{"compound": "a-InZnO (In:Zn = 1:1)", "system": "Zn atom (bonded to 4 O; 3.58 Å from the defect) at interstitial H (charge -1; as a hydroxyl; nearest metals Zn at 2.5 Å, Zn at 2.5 Å, Zn at 2.6 Å, In at 2.6 Å and In at 2.6 Å)", "method": "r2SCAN", "remark": "such values missed their lab check; a learned potential made the glass; metals trap two of the electrons, and in HSE06 such forms are almost never as stable as charge +1; the sign means little, as η is near 1", "electric quadrupole interaction constant C_Q(⁶⁷Zn) [MHz]": -21.9, "EFG asymmetry parameter η": 0.99}
{"compound": "bridged organosilica glass (SiCOH) with 25% CH2 and 75% O bridges (simulated as Si32C16O48H32)", "system": "reaction Si-O + H2 → Si-H + H-O of one molecule with one Si-O bond, encounter complex before reaction at one bond chosen for a low-lying saddle point, originally 1.63 Å long, with target Si attached to 3 O and 1 C and departing O to 2 Si at 127° relative to the bond", "method": "r²SCAN+rVV10", "remark": "the glass is a bond-switching model", "net Bader charge of the silicon atom under attack [e]": 3.15, "AIM charge on the departing oxygen atom [e]": -1.63, "net Bader charge on the reacting molecule's attacking H [e]": 0.02, "atoms-in-molecules (AIM) net charge of the transferred hydrogen [e]": -0.02}
{"compound": "vapor-phase ligand metathesis of RhCl(PF3)2 with Al(CH3)3 giving Rh(CH3)(PF3)2 and Al(CH3)2Cl", "method": "ωB97M-V//ωB97X-D3(BJ)", "Eckart-barrier tunneling enhancement factor at the highest saddle point at 100 °C": 1, "Eckart-barrier tunneling enhancement factor at the highest saddle point at 200 °C": 1, "Eckart-barrier tunneling enhancement factor at the highest saddle point at 300 °C": 1, "Eckart-barrier tunneling enhancement factor at the highest saddle point at 400 °C": 1}
{"compound": "gas-phase reaction V(NtBu)Br3 → V(NtBu)Br2 + Br", "method": "r²SCAN-D4//PBE0-D3(BJ)", "ΔH_diss(298 K) of the bond [kJ mol⁻¹]": 308.6}
{"compound": "Ruddlesden-Popper Ca3Ti2O7", "system": "(001) film at +2% biaxial strain, space group Cmc21, the ideal Ruddlesden-Popper cell's axes a ≤ b", "method": "PBEsol", "remark": "the same calculation in r2SCAN+rVV10 missed its lab check; the cell is polar, so this may be a frozen ferroelectric's response; r2SCAN+rVV10 missed a lab check of how strain shifts anatase's soft mode", "polar soft-mode frequency ω_SM along a [cm^-1]": 141, "soft phonon frequency for polarization along b [cm^-1]": 141, "soft-mode wavenumber along c [cm^-1]": 203, "relative weight of the soft mode in the phonon part of the permittivity (E ∥ a)": 0.21, "soft-mode fraction of the ionic dielectric tensor component ε_ion,bb": 0.21, "fractional soft-mode contribution to ε_ion along c": 0.19}
{"compound": "S vacancy near the interface of amorphous HfO2 on monolayer WS2", "system": "interface 1, 1.5 Å into the single-layer WS2, bonded to 3 W", "method": "r²SCAN+rVV10", "remark": "one site in one model; the same calculation in HSE06 missed its lab check", "energy separation from the monolayer WS2 VBM up to the (0/-1) transition level [eV]": 1.34}
{"compound": "Os", "space_group": "P63/mmc", "system": "slip by 1/3[-12-10] on (10-10), under 3% tensile strain along the plane's normal, counting the work against that constant stress", "method": "r2SCAN", "remark": "not checked against measurements; the true top may lie between two points", "unstable stacking energy, atoms relaxed laterally as well as along the fault normal [mJ/m²]": 1097, "position of the unstable stacking fault as a fraction of the slip vector (normal and lateral relaxation)": 0.68}
{"compound": "wurtzite AlN (10-10) slab model (space group P63mc, 6 cation layers, no substrate)", "system": "2×1 supercell, 4 H2O adsorbed on each surface per 31 Å² cell", "method": "LDA on r²SCAN+rVV10 geometries", "remark": "not checked against measurements; sensitive to the arrangement of H", "magnitude of the vacuum potential step across the slab [eV]": 0.00}
{"compound": "*CCHCHC(CH)CHC + *O → *CCHCHC(C)CHC + *OH on Ru(0001)", "method": "r²SCAN+rVV10//rev-vdW-DF2", "remark": "the same calculation in rev-vdW-DF2 missed its lab check", "activation barrier with respect to the separately adsorbed reactants [eV]": 1.65}
{"compound": "oxygen vacancy defect in an amorphous HfO2 capacitor with top and bottom Pt(111) electrodes", "system": "at interface 1, 2.1 Å away from the last atomic plane of the electrode, bonded to 2×Hf and 1×Pt, 9.9×10¹³ cm⁻²", "method": "HSE06", "remark": "one site in one model; includes a wider rearrangement of the stack; run without spin; only its sign was checked against measurements", "change in n-type Schottky barrier height, ΔSBH_n (positive with rising EWF) [eV]": -0.32}
{"compound": "gaseous 2-dimethylaminoethanol (Hdmae)", "system": "C atom (bonded to 2 H, O and C), isolated molecular species", "method": "r²SCAN on r²SCAN+rVV10 geometries", "ground-state Bader charge of C [e]": 0.59, "Bader charge of C with the core hole (hole charge included) [e]": -0.54}
{"compound": "β-Si3N4", "space_group": "P63/m", "system": "O on N's site, charge -2, spin 1/2, on the N site with 3 Si at a mean 1.74 Å, about C1 symmetry, nucleus: Si with 4 N at 1.73 to 1.74 Å, 3.1 Å from the atom with the most spin", "method": "PBEsol on HSE06 geometries", "remark": "this charge is never the stable one; the isotropic part lacks core polarization", "²⁹Si isotropic hyperfine coupling constant [MHz]": -65.8, "²⁹Si anisotropic hyperfine parameter b (with A∥ = a + 2b) [MHz]": -2.91}